Computed values

compound  symmetry  functional  bulk modulus B [GPa]  measured
La6Ir3Pt  P2_1/m  DFT-r2SCAN  57  -
ScNi  Pm-3m  DFT-r2SCAN  117  -
Ba2Ru3O10  C2/m  DFT-r2SCAN  116  -
Ag2TeS  Cmc2_1  DFT-r2SCAN  42  -
SrPdSi  P213  DFT-r2SCAN  75  -
Ba15VP48  P1  r²SCAN+rVV10  45  -
MgPd2Ag  Fm-3m  DFT-r2SCAN  124  -
Ti6AuSn  Pm-3  DFT-r2SCAN  129  -
NaMgP  P4/nmm  r²SCAN+rVV10  42  -
Cd4BeSe5  I-4  DFT-r2SCAN  56  -
Hf5ZrC5  Cm  DFT-r2SCAN  206  -
TiTa3N4  Pm-3m  DFT-r2SCAN  341  -
AgCdInS3  Cm  DFT-r2SCAN  59  -
aluminum antimonide  -  DFT (LDA)  57  bulk modulus 59.3 GPa (single crystal, 300 K)
Cu2MoO4  P-1  DFT-r2SCAN  48  -
Sc5HfN6  C2/m  DFT-r2SCAN  225  -
NdHf2F11  Ibam  DFT-r2SCAN  92  -
GeSiS3  P21/c  r²SCAN+rVV10  21  -
CsCdAuS2  Cmme  r²SCAN+rVV10  26  -
KNa2GdI6  C2  r²SCAN+rVV10  10  -
Sc5SiTe5  Cm  DFT-r2SCAN  55  -
TbFeAl  Amm2  DFT-r2SCAN  77  -
Y2ZrO5  Pnma  DFT-r2SCAN  126  -
Tb2Ni2Al  Cmmm  DFT-r2SCAN  89  -